{"compound": "SrAg6Zn6", "space_group": "No. 12", "method": "DFT (PBEsol)", "DOS near EF (about ±0.4 eV) [states/eV per atom]": 0.327}
{"compound": "InGa4As3Sb2", "space_group": "No. 160", "method": "r2SCAN meta-GGA", "DOS near EF (about ±0.4 eV) [states/eV per atom]": 0.029}